Compound & Space group & Theory & Result \\
\hline
Ho3Zr2Sn3 & P63/mcm & r²SCAN & calculated density 8.42 g cm⁻³; signed distance to the hull of all other phases (positive above) 3 meV atom⁻¹; electronic density of states at the Fermi level N(EF) 0.76 per eV per atom \\
double perovskite Sr2DyTaO6 & - & r²SCAN+rVV10 & calculated density 7.30 g cm⁻³; signed distance to the hull of all other phases (positive above) -48 meV atom⁻¹ \\
CsCoO2 & P21/c & r²SCAN+U+rVV10 & calculated density 4.94 g cm⁻³; signed distance to the hull of all other phases (positive above) -10 meV atom⁻¹ \\
CuCo4GaSe8 & F-43m, no. 216 & r²SCAN & calculated density 6.50 g cm⁻³; signed distance to the hull of all other phases (positive above) 9 meV atom⁻¹; cohesive energy per atom 3.69 eV atom⁻¹ \\